Computed values

| Crystal | Symmetry | System | Theory | Remark | Result |
|---|---|---|---|---|---|
| BAs | F4̄3m, cubic | pure shear stress on the (110) plane in the [11̄0] direction | RPBE | not checked against measurements; another distortion may set in much earlier | engineering shear strain γ at the ideal shear strength 38.5 % |
| Al(C2H5)3 adsorbed on Al-terminated θ-CuAl2(001) precovered with 2.2 Me-amd per nm² | - | 1.83 nm² cell, Me-amd: N,N'-dimethylacetamidinate | r²SCAN+rVV10//rev-vdW-DF2 | the same calculation in rev-vdW-DF2 missed its lab check on clean surfaces; the surface itself rearranges; the layer has a lower arrangement that the search missed | Ead (negative = bound) -1.27 eV |
| fluorinated monoclinic HfO2(-111), with 18.3 F per nm² | - | surface F atom (bonded to Hf; 0.4 Å below the adsorbate-free surface's top heavy atom) beside intact adsorbed AlMe2Cl, coverage 0.76 per nm² | r²SCAN on r²SCAN+rVV10 geometries | the surface is metastable, as it has a lower form; a bond of the surface opens | Bader charge on F in the ground state -0.68 e; QTAIM charge of F in the presence of the core hole, including the hole's charge 0.04 e |
| CoSi | P2₁3, cubic | suspended (111)-oriented film, 0.76 nm in thickness,, H-covered top face (3 atoms per nm², ordered), Co termination cut 0.71 Å above the next Si layer, opposite face unlike it, 12 atomic planes | RPBE on rescaled r²SCAN geometries | this method missed its lab check on elements' work functions | mean work function φ (upper and lower surfaces) 4.66 eV |